Calculated properties

compound  symmetry  case  functional  remark  result
Cs1 In1 O4 Rb1 Tl1  P2/m, no. 10  -  GGA-PBEsol  doubtful  reciprocal of the direction-averaged inverse hole effective mass 1.191 m0
PtTiNb2S8  P3m1  +1.2% biaxial strain in the (0001) plane  LDA  -  electronic density of states near the Fermi level (within about 0.4 eV) 0.412 states/eV per atom; strain energy 3.308 meV atom⁻¹; mean in-plane stress σ_∥ (positive = tensile) 2.367 GPa
LaNiPdAs2  I-4m2  +1.5% biaxial strain in the (110) plane  GGA-PBEsol  -  electronic density of states near the Fermi level (within about 0.2 eV) 0.413 states/eV per atom; strain energy 3.848 meV atom⁻¹; mean in-plane stress σ_∥ (positive = tensile) 2.229 GPa
C2 N2 Ta1 V3  P3m1, no. 156  -  GGA-PBEsol  without LO-TO splitting  maximum zone-center phonon frequency (no LO-TO splitting) 692 cm-1
TaCu2Al  Fm-3m  -  HSE06  -  average v_F 5.197 10⁵ m/s; Hill shear modulus 50.69 GPa; Young's modulus E in the Hill approximation 138.1 GPa; C11 202.4 GPa; C12 149.2 GPa; C44 77.84 GPa
NbWVC3 (niobium tungsten vanadium carbide)  Amm2, no. 38  -  LAK  -  electronic density of states near the Fermi level (within about 0.2 eV) 0.630 states/eV per atom
C4 Cu1 Ga1 N4  P-43m, no. 215  +1.5% [111] uniaxial strain  r²SCAN  without LO-TO splitting  maximum zone-center phonon frequency (no LO-TO splitting) 2283 cm-1
Cs2LiAlCl6 (cesium lithium aluminum chloride)  P-3m1, no. 164  -  PET-OMat-S (machine-learned potential)  -  C44 2.39 GPa; Poisson's ratio (Hill) 0.293; polycrystalline longitudinal elastic wave velocity v_l 2.542 km/s; transverse acoustic velocity v_T in polycrystalline form 1.376 km/s; Debye characteristic temperature from elastic data 148.8 K